compound & symmetry & functional & result \\
\hline
Y$_{2}$ZnTe & Cmcm, #63 & r2SCAN+rVV10 & number of electrons in occupied 4d states per Y atom 2.3; Y 4d-band center vs. E$_{F}$ (occupied states) -2.05 eV; number of electrons in occupied 3d states per Zn atom 9.9; Zn 3d-band center vs. E$_{F}$ (occupied states) -7.04 eV; number of electrons in occupied 5s states per Te atom 1.6; Te 5s-band center vs. E$_{F}$ (occupied states) -12.35 eV \\
CuSc$_{5}$Te$_{8}$ & F$\bar{4}$3m, #216 & r2SCAN+rVV10 shifted to the HSE06 gap & α at 589 nm (direct transitions only) 2.4 per μm; ideal solar cell efficiency for a 0.5 μm thick absorber with direct absorption only 20.6 % \\